First-principles data

* ZrIrSi (space group Pnma): r2SCAN elastic Debye temperature 438.9 K
* LaPd2Au (space group P4/mmm): PBEsol elastic Debye temperature 211.2 K
* SrHfP₂O₈ (space group P-3): HSE06 elastic Debye temperature 410.4 K
* BaSr3Mg2P4 (space group Cm): PET-OMAD-S (machine-learned potential) elastic Debye temperature 299.9 K
* ordered YPd₂Sn₀.₅Si₁.₅ (space group Amm2): PBEsol elastic Debye temperature 298.9 K
* Mg₂AsSbO₆ (space group R-3): PBEsol elastic Debye temperature 575.1 K
* RhAlF₆ (space group R-3): HSE06 elastic Debye temperature 484.6 K
* GaAl2P2Sb (space group I-4m2): PBEsol elastic Debye temperature 379.4 K
* PtPdAl₂ (space group Fm-3m): PBEsol elastic Debye temperature 305.3 K
* Ni4AgIn (space group Cmmm): r2SCAN elastic Debye temperature 332.2 K
* alpha-cadmium sulfate (space group Pmn2₁), at 8 gigapascals: PBEsol elastic Debye temperature 386.9 K
* ordered In₀.₅Al₀.₅BP₂ (space group Pmm2): PET-OMat-S (machine-learned potential) elastic Debye temperature 523.0 K
* ordered K₃AuI₀.₅Br₁.₅ (space group C2): PBEsol elastic Debye temperature 134.2 K
* Pt₅Ag (space group Cmmm): PBEsol elastic Debye temperature 265.9 K
* ordered Ga₀.₅Al₀.₅P₀.₂₅Sb₀.₇₅ (space group Pmm2): PBEsol elastic Debye temperature 297.6 K
* AuAsTe4 (space group C2/m): PBEsol elastic Debye temperature 191.2 K